the intermediate in the aqueous cleavage of the In-O bond of In(OH)2(H2O)-OIn(OH)2(H2O) (a cluster model of In2O3) by HCl (3 further explicit waters, etchant at 1 mol/L, its parts already together, a path on which the metal first binds the new group; at this point: with the bond whole and a new group other than water on the metal) was studied in ωB97M-V/SMD//B3LYP-D4, where its WBI of the In–O bond to the leaving group equals 0.32.